DFT results

## AuAlS2 [C2]
DFT (LDA) results
calculated smallest direct gap: 1.717 eV

## CsSiH2 [C2]
mBEEF results
formation energy: -0.21 eV/atom

## GdNi4Sn [Cmmm]
HSE12 results
calculated band gap: 0.00 eV

## ScZr3Sn2 [P-4m2]
DFT-PBEsol results
resistivity times mean free path, ρλ (in the basal plane): 12.55 10⁻¹⁶ Ω m²
resistivity times mean free path, ρλ (along c): 35.31 10⁻¹⁶ Ω m²
Poisson's ratio (Hill average): 0.331
longitudinal speed of sound in a polycrystal: 4.706 km/s
transverse speed of sound in a polycrystal: 2.366 km/s
elastic Debye temperature: 280.7 K

## PbZn3Se4 [R3m]
DFT (LDA) results
volume: 24.8 Å³/atom

## ordered Cs0.5Rb0.5VN2 [F-43m]
DFT (LDA) results
remark: doubtful: it includes the strain energy of another functional's geometry
energy of mixing from RbVN2 and CsVN2 in the I-42d structure: 3.757 meV/atom

## ordered Al0.5In0.5GaO3 [Cm]
HSE06+D3(BJ) results
volume: 10.8 Å³/atom

## Sr3AsBr3 [Pm-3m]
DFT-PBEsol results
static dielectric constant: 10.6

## InGa5P3Sb3 [P3m1], at 1 GPa
DFT-PBEsol results
remark: without LO-TO splitting
highest zone-center phonon: 353 cm-1

## Lu2BiSbO6 [R3], +1% biaxial strain in the (0001) plane
DFT-PBEsol results
calculated band gap: 2.85 eV

## ZnTe [P6422]
DFT (LDA) results
energy relative to the zinc blende structure: 133.4 meV/atom

## CaSnO3 [Cmcm]
DFT-PBEsol results
energy relative to the R-3 structure: 23.50 meV/atom

## Sc2LaAl9 [R-3m]
PET-OMat-S (machine-learned potential) results
lowest optical phonon at the zone centre (negative if imaginary): 99.52 cm⁻¹

## ordered Zr0.5Ti0.5Zn5 [C2/m]
hybrid DFT (HSE06) results
density of states within about 0.4 eV of the Fermi level: 0.350 states/eV per atom
shear modulus (Hill average): 51.00 GPa
Young's modulus (Hill average): 128.8 GPa
highest zone-centre vibration of the computed cell: 247.1 cm⁻¹
energy of mixing from TiZn5 and ZrZn5 in the Cmmm structure: 6.505 meV/atom
Poisson's ratio (Hill average): 0.263

## GaAl2B2N5 [Cm], +1.8% shear strain between [001] and [010]
optB88-vdW results
calculated band gap: 3.25 eV

## Ca4AuCu [I422], -1% biaxial strain in the (001) plane
DFT (r2SCAN) results
lattice constant a: 7.158 Å
lattice constant c: 6.709 Å
density: 4.065 g/cm³
mean distance to the nearest neighbour: 3.112 Å
shortest distance from Cu to its first shell of neighbours: 3.112 Å
longest distance from Cu to its first shell of neighbours: 3.355 Å

## KRbNaBiF6 [F-43m]
SevenNet-l3i5 (machine-learned potential) results
remark: without LO-TO splitting
highest zone-center phonon: 459 cm-1

## NaAg4Br5 [I4/mmm]
PET-OMat-S (machine-learned potential) results
remark: without LO-TO splitting
highest zone-center phonon: 154 cm-1

## SrBi2ZrO6 [R3], at 4 GPa
r2SCAN+D3(BJ) results
volume: 14.9 Å³/atom

## LaAg2Al2 [I4/mmm], -0.75% biaxial strain in the (110) plane
DFT (LDA) results
volume: 20.2 Å³/atom

## Ba2ZrNbO6 [Fm-3m]
SevenNet-0 (machine-learned potential) results
shear modulus (Hill average): 73.24 GPa
Young's modulus (Hill average): 188.8 GPa
elastic constant C11: 272.7 GPa
elastic constant C12: 86.94 GPa
elastic constant C44: 62.44 GPa
Poisson's ratio (Hill average): 0.289

## RbFeSe2 [C2/c], +1.6% biaxial strain in the (010) plane
DFT (r2SCAN) results
volume: 31.0 Å³/atom

## MgLa2Al [P4/mmm]
DFT-PBEsol results
resistivity times mean free path, ρλ (in the basal plane): 16.44 10⁻¹⁶ Ω m²
resistivity times mean free path, ρλ (along c): 15.79 10⁻¹⁶ Ω m²

## La6IrO12 [R-3], +2.4% uniaxial strain along [0001]
DFT-PBEsol results
largest spin moment on one atom: 1.298 μB
energy relative to the unstrained cell: 4.079 meV/atom
uniaxial stress, positive in tension: 3.380 GPa

## ordered ZrGa0.5Al1.5 [R-3m]
DFT (r2SCAN) results
remark: without LO-TO splitting
highest zone-center phonon: 466 cm-1

## V2Ni2PtPd [Pmm2]
DFT (r2SCAN) results
density of states within about 0.2 eV of the Fermi level: 0.803 states/eV per atom

## BaPb2N2 [P-3m1]
SCAN results
volume: 22.1 Å³/atom

## In4GaSb5 [Imm2]
DFT (LDA) results
volume: 32.5 Å³/atom

## Cd2STe [R3m]
DFT-PBEsol results
remark: without LO-TO splitting
highest zone-center phonon: 258 cm-1

## ordered KCaP0.5As0.5 [P4mm]
MACE-MPA-0+D3(BJ) (machine-learned potential) results
volume: 30.3 Å³/atom

## GeInSbSe [P3m1]
r2SCAN+rVV10 results
hole mass (harmonic mean over directions): 0.190 m_e

## CdSn3O4 [Amm2], +2% biaxial strain in the (001) plane
PBEsol+D3(BJ) results
density of states within about 0.2 eV of the Fermi level: 0.054 states/eV per atom